1. NiPd on amorphous ZrO2: r2SCAN meta-GGA (remark: a learned potential made the glass; this method failed a lab check: effective work function on HfO₂) effective work function 4.62 eV
2. Ni on amorphous Al2O3: r2SCAN meta-GGA (remark: a learned potential made the glass; this method failed a lab check: effective work function on HfO₂) effective work function 4.54 eV
3. TcTi/a-HfO2: r2SCAN meta-GGA (remark: a learned potential made the glass; this method failed a lab check: effective work function on HfO₂) effective work function 3.85 eV
4. GaOs/a-SiO2: r2SCAN meta-GGA (remark: a learned potential made the glass) effective work function 4.05 eV, work function of the separated electrode 4.30 eV, unrelaxed work of separation 0.129 J/m²
5. Bi3Ru/a-HfO2: r2SCAN meta-GGA (remark: a learned potential made the glass; this method failed a lab check: effective work function on HfO₂) effective work function 4.28 eV
6. PtY/a-HfO2: r2SCAN meta-GGA (remark: a learned potential made the glass; this method failed a lab check: effective work function on HfO₂) effective work function 3.46 eV
7. Mo3Ir/a-HfSiO4: r2SCAN meta-GGA (remark: a learned potential made the glass; this method failed a lab check: effective work function on HfO₂) effective work function 4.30 eV
8. In on amorphous HfO2: r2SCAN meta-GGA (remark: a learned potential made the glass; this method failed a lab check: effective work function on HfO₂) effective work function 4.03 eV
9. WZn/a-HfO2: r2SCAN meta-GGA (remark: a learned potential made the glass; this method failed a lab check: effective work function on HfO₂) effective work function 3.85 eV
10. AuTi/a-HfO2: r2SCAN meta-GGA (remark: a learned potential made the glass; this method failed a lab check: effective work function on HfO₂) effective work function 3.65 eV
11. AuBe/a-HfO2: r2SCAN meta-GGA (remark: a learned potential made the glass; this method failed a lab check: effective work function on HfO₂) effective work function 3.76 eV
12. MnNb/a-Al2O3: r2SCAN meta-GGA (remark: a learned potential made the glass; this method failed a lab check: effective work function on HfO₂) effective work function 3.92 eV
13. NiSi3/a-HfO2: r2SCAN meta-GGA (remark: a learned potential made the glass; this method failed a lab check: effective work function on HfO₂) effective work function 3.85 eV
14. Tl3Ir/a-Al2O3: r2SCAN meta-GGA (remark: a learned potential made the glass; this method failed a lab check: effective work function on HfO₂) effective work function 3.71 eV
15. LaSb/a-SiO2: r2SCAN meta-GGA (remark: a learned potential made the glass) effective work function 3.12 eV, work function of the separated electrode 2.62 eV, unrelaxed work of separation 1.37 J/m²
16. AuNi/a-HfO2: r2SCAN meta-GGA (remark: a learned potential made the glass; this method failed a lab check: effective work function on HfO₂) effective work function 4.61 eV
17. Mn on amorphous Al2O3: r2SCAN meta-GGA (remark: a learned potential made the glass; this method failed a lab check: effective work function on HfO₂) effective work function 4.24 eV
18. Ta3W/a-SiO2: r2SCAN meta-GGA (remark: a learned potential made the glass) effective work function 4.15 eV, work function of the separated electrode 3.90 eV, unrelaxed work of separation 2.74 J/m²
19. Au3Ni/a-HfO2: r2SCAN meta-GGA (remark: a learned potential made the glass; this method failed a lab check: effective work function on HfO₂) effective work function 4.68 eV
20. Cd3Ti/a-SiO2: r2SCAN meta-GGA (remark: a learned potential made the glass) effective work function 3.71 eV, work function of the separated electrode 3.87 eV, unrelaxed work of separation 0.164 J/m²
21. CaPt/a-HfO2: r2SCAN meta-GGA (remark: a learned potential made the glass; this method failed a lab check: effective work function on HfO₂) effective work function 3.27 eV
22. Mg3Ta on amorphous HfO2: r2SCAN meta-GGA (remark: a learned potential made the glass; this method failed a lab check: effective work function on HfO₂) effective work function 3.26 eV
23. RuY/a-Al2O3: r2SCAN meta-GGA (remark: a learned potential made the glass; this method failed a lab check: effective work function on HfO₂) effective work function 3.30 eV
24. Au3W/a-Al2O3: r2SCAN meta-GGA (remark: a learned potential made the glass; this method failed a lab check: effective work function on HfO₂) effective work function 4.83 eV
25. Cd3Pt on amorphous HfSiO4: r2SCAN meta-GGA (remark: a learned potential made the glass; this method failed a lab check: effective work function on HfO₂) effective work function 4.12 eV
26. BeNb/a-ZrO2: r2SCAN meta-GGA (remark: a learned potential made the glass; this method failed a lab check: effective work function on HfO₂) effective work function 3.84 eV
27. W/a-Al2O3: r2SCAN meta-GGA (remark: a learned potential made the glass; this method failed a lab check: effective work function on HfO₂) effective work function 4.02 eV
28. WSi/a-ZrO2: r2SCAN meta-GGA (remark: a learned potential made the glass; this method failed a lab check: effective work function on HfO₂) effective work function 4.09 eV
29. LuRu/a-HfSiO4: r2SCAN meta-GGA (remark: a learned potential made the glass; this method failed a lab check: effective work function on HfO₂) effective work function 3.82 eV
30. NbSn/a-Al2O3: r2SCAN meta-GGA (remark: a learned potential made the glass; this method failed a lab check: effective work function on HfO₂) effective work function 4.42 eV
31. Ti3Tc/a-ZrO2: r2SCAN meta-GGA (remark: a learned potential made the glass; this method failed a lab check: effective work function on HfO₂) effective work function 3.83 eV
32. CaNi/a-ZrO2: r2SCAN meta-GGA (remark: a learned potential made the glass; this method failed a lab check: effective work function on HfO₂) effective work function 3.50 eV